First-principles data

| Formula | Functional | Remark | ΔE$_{v}$ (CdSnP$_{2}$ relative to ZnSe) [eV] | ΔE$_{c}$ (CdSnP$_{2}$ relative to ZnSe) [eV] |
|---|---|---|---|---|
| tetragonal CdSnP$_{2}$(100)/cubic ZnSe(100) interface, fit 2 | r²SCAN+rVV10 | not checked against measurements | 0.05 | -0.89 |